Simulation summary

DD-PBE0 + transition-state theory with r²SCAN prefactors gives interstitial H in amorphous InGaZnO4 of low density (5.53 g/cm³) (168-atom sample no. 2) (remark: a learned potential made the glass; the activation energy is too high, to judge by measurements) a log10 of the defect diffusion coefficient in cm²/s for charge state +1 at 100 °C of -18.5, a log10 of the defect diffusion coefficient in cm²/s for charge state +1 at 200 °C of -14.9 and a log10 of the defect diffusion coefficient in cm²/s for charge state +1 at 300 °C of -12.6.
rev-vdW-DF2 gives a stack of two MoSSe monolayers with opposing dipoles (Se-Mo-S/S-Mo-Se) in the AbA BcB arrangement (biaxially strained by +2%, stacking written from the bottom layer up, anion sites capitalized) (remark: not checked against measurements) a VBM energy with the top-side vacuum level set to zero of -4.797 eV and a conduction band minimum relative to the top vacuum level of -4.235 eV.
r²SCAN predicts that a Zn atom (bonded to 4 O; 3.89 Å from the defect) at an O vacancy (charge +2; the missing O was bonded to 3 In and 1 Zn; nearest metals In at 2.3 Å, In at 2.5 Å, In at 2.6 Å, In at 2.8 Å and Zn at 2.9 Å) in amorphous In-Zn-O with In:Zn = 2:1 (remark: such values missed their lab check; a learned potential made the glass; includes a lasting rearrangement of the glass) has a C_Q (e²qQ/h) of ⁶⁷Zn of 46.4 MHz and an asymmetry parameter η of the electric field gradient tensor of 0.20.
r²SCAN+rVV10 on rescaled PBEsol geometries gives the surface step with line direction [011] on the (100) plane of platinum [Fm-3m] (obtained from the unreconstructed stepped (11 -1 1) surface with single-layer steps and 15.2 Å terraces) (remark: this method missed its lab check; not converged with the slab's thickness or the k-mesh) a formation energy per step-edge period of 37 meV and a ledge energy per unit length of 13.1 meV/Å.
collision theory for hard spheres 5 Å across predicts that gas-phase ligand exchange between RuH2Cl2 and AlH3 to form RuH3Cl and AlH2Cl (remark: not checked against measurements; no saddle was found, and the real rate may be far lower; needs a change of spin, so may be far slower; the pair may be trapped as a complex) has an upper limit on log10 of the high-pressure limiting rate coefficient in cm³ molecule⁻¹ s⁻¹ for the singlet channel at 100 °C of -9.4, an upper limit on log10 of the high-pressure limiting rate coefficient in cm³ molecule⁻¹ s⁻¹ for the singlet channel at 200 °C of -9.3, an upper limit on log10 of the high-pressure limiting rate coefficient in cm³ molecule⁻¹ s⁻¹ for the singlet channel at 300 °C of -9.3 and an upper limit on log10 of the high-pressure limiting rate coefficient in cm³ molecule⁻¹ s⁻¹ for the singlet channel at 400 °C of -9.2.
RPBE on rescaled PBEsol geometries gives a kink in the close-packed A ledge with a square microfacet on the (111) surface plane of iridium [Fm-3m] (calculated on vicinal (659) with 8.9 Å wide terraces and a kink–kink distance of 9.5 Å, no reconstruction) (remark: the same calculation in r2SCAN+rVV10 missed its lab check; not converged with the slab's thickness or the k-mesh) a kink energy of 229 meV, an average thermal kink spacing estimated at 25 °C for non-interacting kinks of 1000 nm, an average thermal kink spacing estimated at 200 °C for non-interacting kinks of 37 nm and an average thermal kink spacing estimated at 400 °C for non-interacting kinks of 7.3 nm.
binary-encounter-Bethe (BEB) theory on G0W0 levels//ωB97X-D3(BJ) gives gaseous As(SH) (name: (sulfanyl)arsenic) (remark: not checked against measurements) a total electron-impact ionization cross section Q_ion(10 eV) of 0.326 Å², a total electron-impact ionization cross section Q_ion(12 eV) of 1.12 Å², a total electron-impact ionization cross section Q_ion(15 eV) of 2.64 Å², a total electron-impact ionization cross section Q_ion(20 eV) of 4.80 Å², a total electron-impact ionization cross section Q_ion(30 eV) of 7.35 Å² and a total electron-impact ionization cross section Q_ion(50 eV) of 8.75 Å².
rev-vdW-DF2//r²SCAN+rVV10 gives the removal of one surface atom as TiI(g) on initially clean TiN(100) after adsorption of 1.4 I atoms per nm² (0.71 nm² supercell) (remark: not checked against measurements; an upper bound) a minimum removal energy over the sites sampled, any ligands coming from the surface of 8.37 eV.
B3LYP-D4/C-PCM gives the second intermediate in the aqueous cleavage of the Si-O bond of SiF3-OSn(OH)3 (a cluster model of a silicate of Sn) by F⁻ (3 further explicit waters, etchant at 1 mol/L, associative path; at this point: adduct) a Si-O bond distance (bond to the leaving group) of 1.678 angstrom.
LAK ΔSCF on r²SCAN geometries predicts that the nearest metal to an H on metal at an O vacancy holding two H (charge +2) in amorphous In-Zn oxide (In:Zn = 1:5) (remark: not checked against measurements; a learned potential made the glass; some sites include a lasting rearrangement of the glass) has a Zn 2p binding energy shift scatter (1σ, 5 sites where the selected atom is Zn) of 0.11 eV.
r²SCAN+rVV10 predicts that the band of the in-plane vibration of H bonded to three Mo (mixed with the up-and-down vibration of H bonded to three Mo; 2 modes per cell) at the reacting site before the step SiH3* → SiH2* + H* (earlier: SiH4 dissociates at its bond to H) on clean Mo(110) (1.1 nm² surface cell) (remark: such values missed their lab check in r2SCAN+rVV10) has an intensity-weighted mean harmonic frequency of 767 cm-1 and a harmonic band position after H → D exchange of 543 cm-1.
DD-PBE0 on r²SCAN geometries predicts that Tl interstitial in a-Al2O3 (Fermi level at the middle of the band gap) (remark: not checked against measurements; a learned potential made the glass) has a lowest-energy charge state of 1 e.